DFT results

RPA on RPBE's orbitals, for PBEsol's lowest face predicts that CeCoGa (C2/m) has a γ_RPA of 1.63 J/m². RPA on RPBE's orbitals, for r2SCAN's lowest face predicts that Hf₂NiAl₃ (R3̄m) has a γ_RPA of 2.01 J/m². RPA on RPBE's orbitals, for r2SCAN's lowest face predicts that Pd₄Al₃Si (R3) has a γ_RPA of 1.66 J/m². RPA on RPBE's orbitals, for r2SCAN's lowest face predicts that BaPo (Fm3̄m) has a γ_RPA of 0.36 J/m². RPA on RPBE's orbitals, for r2SCAN's lowest face predicts that Li3Al2 (R-3m) has a γ_RPA of 0.73 J/m². RPA on RPBE's orbitals, for r2SCAN's lowest face predicts that half-Heusler HfRuSb has a γ_RPA of 1.63 J/m². RPA on RPBE's orbitals, for r2SCAN's lowest face predicts that WZn₃ (Pm3̄m) has a γ_RPA of 2.15 J/m². RPA on RPBE's orbitals, for r2SCAN+rVV10's lowest face gives HfTaC₂ (R3̄m) a γ_RPA of 2.06 J/m². RPA on RPBE's orbitals, for r2SCAN+rVV10's lowest face predicts that YCu (Pm3̄m) has a γ_RPA of 1.35 J/m². RPA on RPBE's orbitals, for r2SCAN's lowest face gives Hf₂S (P6₃/mmc) a γ_RPA of 1.63 J/m². RPA on RPBE's orbitals, for r2SCAN's lowest face gives ordered Ta₀.₅Nb₀.₅C (R3̄m) a γ_RPA of 1.98 J/m². RPA on RPBE's orbitals, for r2SCAN's lowest face gives SmPd₂Al₃ (P6/mmm) a γ_RPA of 1.65 J/m². RPA on RPBE's orbitals, for r2SCAN's lowest face gives KMgAsO₄ (R3̄) a γ_RPA of 0.23 J/m². RPA on RPBE's orbitals, for r2SCAN's lowest face gives Ni₃Si (Pm3̄m) a γ_RPA of 2.33 J/m². RPA on RPBE's orbitals, for r2SCAN+rVV10's lowest face gives tetragonal double perovskite Sr₂GaSbO₆ a γ_RPA of 1.40 J/m². RPA on RPBE's orbitals, for r2SCAN+rVV10's lowest face predicts that HgGeSe (Imm2) has a γ_RPA of 0.25 J/m². RPA on RPBE's orbitals, for r2SCAN's lowest face gives B1 MgS a γ_RPA of 0.57 J/m². RPA on RPBE's orbitals, for r2SCAN's lowest face gives LaIr₂In₇ (I4/mmm) a γ_RPA of 1.04 J/m². RPA on RPBE's orbitals, for r2SCAN+rVV10's lowest face gives antiperovskite Ca₃AuN a γ_RPA of 0.75 J/m². RPA on RPBE's orbitals, for r2SCAN's lowest face gives CrB-type YGe (Cmcm) a γ_RPA of 1.19 J/m². RPA on RPBE's orbitals, for r2SCAN's lowest face predicts that CaPd₂Al₃ (P6/mmm) has a γ_RPA of 1.33 J/m². RPA on RPBE's orbitals, for r2SCAN's lowest face gives C14 HfAl₂ a γ_RPA of 1.73 J/m².